compound	symmetry	functional	volume [Å³ per atom]
HoIr₃B	No. 221	r2SCAN	14.7
InIrO	No. 115	r2SCAN	13.6
Sr₂ZnI₆	No. 2	r2SCAN+rVV10	41.0
MgCr₂Te₄	No. 227	r2SCAN+rVV10	27.7
BiFeO₄	No. 13	r2SCAN+U	11.8
Bi₂NiHfO₆	No. 146	r2SCAN+U+rVV10	13.2
Ti₂Pt₃Ag	No. 28	r2SCAN	15.8
GaAlS3	Cc	r2SCANh	21.9